Calculated properties

At the DFT (r2SCAN) level, orthorhombic Cd3Hf2O7 in Cmc2_1, No. 36 shows a lattice contribution to the thermal conductivity at 300 K, maximized over direction (Boltzmann equation, r2SCAN functional) of 2.92 W/m-K.